Simulation summary

1. 4H-SiC, H–C complex (H_i–C_i), 4H polytype, charge 0, Cs symmetry, local vibrational mode: the 3rd highest of 7, shared by the defect's C and H: r2SCAN meta-GGA isotope shift of the harmonic wavenumber (¹³C in place of ¹²C at the defect's C) -22.8 cm-1, isotope shift of the harmonic wavenumber (¹³C in place of ¹²C at a C 1.40 Å from the defect's C) -24.0 cm-1
2. wurtzite GaN (P63mc), S on N's site next to interstitial H, charge 0, Cs symmetry, local vibrational mode: the 3rd highest of 3: r2SCAN meta-GGA isotope shift of the harmonic wavenumber (D in place of the defect's H) -316.3 cm-1, harmonic H/D wavenumber ratio (D in place of the defect's H) 1.350